compound  space group  case  method  remark  result
HgNa2Se2  I4/mmm  (110)-oriented surface, 9.0 Å slab  r²SCAN  -  electron affinity 3.5 eV
HgRbBr3  C2/m  (001)-oriented surface, 5.1 Å slab  LDA  -  ionization energy 6.8 eV
CrIr2Zn  P4/mmm  (110) surface, 3.8 Å film  HSE  doubtful: it includes the strain energy of another functional's geometry  surface formation energy 2.8 J/m^2
SiGe  P-6m2  neutral Ge vacancy (site 2 of 3), 36-atom cell  SCAN  doubtful: the moment doesn't fit the electron count, so bands are partly filled on this k-mesh  cell spin magnetic moment 0.765 μB; maximum atom-resolved spin moment 0.151 μB
ordered Hg0.25Zn0.75Se  P3m1  (11-20)-oriented surface, 10.1 Å slab  HISS  doubtful: it includes the strain energy of another functional's geometry  surface formation energy 0.3 J/m^2
MgPb3S2Se2  R3m  (11-20) surface, 8.2 Å film  HSE  -  electron affinity 3.1 eV
AgNiS4  P2/c  neutral nickel-on-silver antisite defect, relative to the pure elements, supercell of 24 atoms  vdW-DF-cx  doubtful: it includes the strain energy of another functional's geometry  defect formation energy 0.0 eV
HfPt2Ni  P4/mmm  Ta substituting for Hf, 1 in 8  r2SCAN+rVV10  -  energy of substitution 2.0 eV
Zr6CO2  P-31m  (10-10)-oriented surface, 14.6 Å slab  HSE  -  D(E) averaged from about 0.2 eV below to about 0.2 eV above EF 0.547 states/eV per atom
Hg6BeTe7  R3  neutral copper in an interstitial position, relative to the pure elements, supercell of 28 atoms  GGA-PBEsol  doubtful  defect formation energy 1.1 eV
Sc5ZrP6  C2/m  neutral Sc-on-P antisite (site 2 of 2), 36-atom cell, from the pure elements  r²SCAN  -  defect formation energy 5.8 eV
Al8Fe5  I-43m  -  r2SCAN+rVV10  -  D(E) averaged from about 0.4 eV below to about 0.4 eV above EF 0.354 states/eV per atom; spin polarization near the Fermi level -32.87 %; maximum atom-resolved spin moment 2.190 μB